Computed values

Calculations on H12CuPbN2O6 (P-1, triclinic) with PBEsol+D3 yield a maximum local spin moment of 0.588 μ_B.